Simulation summary

We ran PBEsol+D3 on InSbSe2Te [R3m] and found that its calculated direct band gap is 0.850 eV. When AuMgPd₆ [P4/mmm, tetragonal] (+3% (110) biaxial strain) is calculated with EAM (force field), the elastic strain energy is 16.67 meV atom⁻¹ and the average in-plane stress (tensile positive) is 5.593 GPa.